Computed values

| Compound | Space group | Functional | Energy of a vacancy of Te in a face [eV] |
|---|---|---|---|
| Bi2GeTe4 | R-3m | r2SCAN+D4 | 1.60 |